{"formula": "yttrium aluminum indium nitride YAl2InN4", "sg": "I-4m2, tetragonal", "xc": "MACE-MPA-0 (machine-learned potential)", "lowest optical phonon frequency at Γ (imaginary shown as negative) [1/cm]": -325.2}
{"formula": "anti-rutile Ti2N", "case": "uniaxially strained by -3% along [100]", "xc": "GFN1-xTB (tight binding)", "lowest optical phonon frequency at Γ (imaginary shown as negative) [1/cm]": 137.9}
{"formula": "L12 ScAl3", "sg": "Pm-3m, cubic", "xc": "DFT-PBE", "lowest optical phonon frequency at Γ (imaginary shown as negative) [1/cm]": 230.5}
{"formula": "Zn4HfSiO8", "sg": "I-4, tetragonal", "xc": "MACE-MPA-0 (machine-learned potential)", "lowest optical phonon frequency at Γ (imaginary shown as negative) [1/cm]": 72.08}
{"formula": "lanthanum scandium aluminum oxide LaScAl2O6", "sg": "R32, rhombohedral", "xc": "SevenNet-l3i5+D3(BJ) (machine-learned potential)", "lowest optical phonon frequency at Γ (imaginary shown as negative) [1/cm]": -194.2}
{"formula": "palladium gold tin antimonide PdAuSn4Sb4", "sg": "C222, orthorhombic", "xc": "MACE-MPA-0 (machine-learned potential)", "lowest optical phonon frequency at Γ (imaginary shown as negative) [1/cm]": 19.51}
{"formula": "barium tin titanium oxide Ba3SnTi2O9", "sg": "Cmm2, orthorhombic", "xc": "SevenNet-0+D3(BJ) (machine-learned potential)", "lowest optical phonon frequency at Γ (imaginary shown as negative) [1/cm]": 86.74}
{"formula": "gallium aluminum antimonide Ga3AlSb4", "sg": "P3m1, trigonal", "xc": "DFT-PBEsol", "lowest optical phonon frequency at Γ (imaginary shown as negative) [1/cm]": 36.77}
{"formula": "GaBPSb", "sg": "Pmm2, orthorhombic", "xc": "DFT-PBEsol", "lowest optical phonon frequency at Γ (imaginary shown as negative) [1/cm]": 98.54}
{"formula": "hcp Sn", "sg": "P63/mmc, hexagonal", "case": "under 3 GPa pressure", "xc": "GFN1-xTB (tight binding)", "lowest optical phonon frequency at Γ (imaginary shown as negative) [1/cm]": 92.98}
{"formula": "Si3Ge5", "sg": "Pmm2", "case": "-0.75% biaxial strain in the (100) plane", "xc": "GFN1-xTB (tight binding)", "lowest optical phonon frequency at Γ (imaginary shown as negative) [1/cm]": 66.11}
{"formula": "CdZnSSe", "sg": "P3m1, trigonal", "case": "under 4 GPa pressure", "xc": "PET-OMAD-S (machine-learned potential)", "lowest optical phonon frequency at Γ (imaginary shown as negative) [1/cm]": 27.24}